DFT results

Compound  Space group  System  expt.  Method  Remark  Surface energy σ [J/m2]
Al2PSb (11-20)  P3m1, #156  8.2 Å thick layer  -  revPBE  doubtful: it includes the strain energy of another functional's geometry  0.37
BiPb (110)  P4/mmm, #123  15.0 Å thick layer  -  PW91  doubtful: it includes the strain energy of another functional's geometry  0.35
fcc Ag (001)  -  10.1 Å thick layer  Ag (Fm-3m): mean surface energy = 1.14 J/m² (crystal-vapour)  SCC-DFTB (tight binding)  -  1.20
GaInN2 (11-20)  R-3m, #166  9.4 Å thick layer  -  PET-MAD-S 1.6 (machine-learned potential)  -  1.58
CuAgS (100)  Cmcm, #63  3.9 Å thick layer  -  PET-OMat-S (machine-learned potential)  -  0.18
Al3Lu (0001)  P6_3/mmc, #194  9.2 Å thick layer  -  BLYP  doubtful: it includes the strain energy of another functional's geometry  0.81
wurtzite CdO (10-10)  P6_3mc, #186  15.7 Å thick layer  CdO (Fm-3m): mean surface energy = 0.5 J/m² (rough surface enthalpy from heat of dissolution of powder, heat of solution calorimetry)  r2SCAN  -  0.90
Zn2HgSeTe2 (11-20)  P3m1, #156  4.3 Å thick layer  -  PBEsol  -  0.19
galena (PbS)  Fm-3m, #225  (001) facet, 11.8 Å thick layer  -  PBEsol  -  0.23
Fe2BaP2 (101)  I4/mmm, #139  10.8 Å thick layer  -  PBEsol  doubtful  1.65
Sn5Li2 (100)  P4/mbm, #127  15.3 Å thick layer  -  r2SCAN  doubtful: it includes the strain energy of another functional's geometry  0.50
NiAs-type NiTe (11-20)  -  4.0 Å thick layer  -  SevenNet-l3i5 (machine-learned potential)  -  0.30